Calculations on Ti$_3$Co$_2$Ga$_3$ in P$\bar{6}$2m with PET-OMat-S (machine-learned potential) yield an elastic constant C44 of 91.93 GPa, a Poisson's ratio (Hill average) of 0.265, a longitudinal speed of sound in a polycrystal of 5.795 km/s, a transverse speed of sound in a polycrystal of 3.275 km/s and an elastic Debye temperature of 444.8 K.

With PET-OMat-S (machine-learned potential), we obtain for HfIr in P4/mmm (with the lattice vectors of NbIr) an elastic constant C44 of 59.60 GPa, a Poisson's ratio (Hill average) of 0.377, a longitudinal speed of sound in a polycrystal of 4.429 km/s, a transverse speed of sound in a polycrystal of 1.967 km/s and an elastic Debye temperature of 261.2 K.